Simulation summary

Eliashberg theory (on r2SCAN's linear response, with PBEsol's spin-orbit correction) gives HfTi4N5 (I4/mmm) (spin-orbit: if heavy) a superconducting temperature by isotropic Eliashberg theory of 14.3 K, a superconducting temperature by anisotropic Eliashberg theory in r2SCAN, with any correction for spin-orbit coupling of 14.8 K, an electron-phonon coupling λ of 0.87, a logarithmic mean energy of the phonons that couple in r2SCAN, with any correction for spin-orbit coupling of 28.9 meV, a Sommerfeld coefficient γ in r2SCAN, with any correction for spin-orbit coupling of 18.57 mJ/(mol K²) and a London penetration depth without defects in r2SCAN, with any correction for spin-orbit coupling of 38 nm.
r2SCAN-L gives Li2Be5P4 (P-42m) (element: P) a mean shielding of ³¹P of 766 ppm and a spread of ³¹P's shielding between its sites of 0 ppm.
r2SCAN predicts that Li8ZrW6N12 (P-31m) has a volume of 9.3 Å³/atom.
r2SCAN, at 300 K with vibrations gives GaVO4 (P2/c) a volume at 300 K with vibrations by r2SCAN of 15.10 Å³ per atom.
r2SCAN+rVV10 gives KMg2BiSe (P21/c) a bulk modulus of 28 GPa.
r2SCAN predicts that the (0001) surface of Mg3B17N14 (P-6m2) has a surface energy of 0.06 J/m2.
r2SCAN gives K3NaO (Pm-3m) a shear modulus of 9 GPa and a Young's modulus of 22 GPa.
PBEsol gives TlSbO2 (Pbcm) a bulk modulus of 21 GPa.